diniobium nitride (P-3m1, trigonal)
functional: PBEsol
D_calc: 8.227 g/cc
mean NN distance: 2.153 Å
unit cell dimension a: 3.115 Å
c-axis lattice parameter: 4.800 Å
avg. NN distance at the Nb site (3 neighbors): 2.153 Å
observed: Nb2N (hexagonal, P63/mmc): density = 8.3 g/cm³